First-principles data

Q: What does r²SCAN give for ordered TaW<sub>0.5</sub>Mo<sub>0.5</sub>C<sub>2</sub> [Amm2, no. 38]?
A: The cell parameter a is 2.972 Å, the b is 5.703 Å, the lattice constant c is 10.31 Å, the volumetric mass density is 13.10 g/cc and the average nearest-neighbor distance ⟨d<sub>NN</sub>⟩ is 2.199 Å.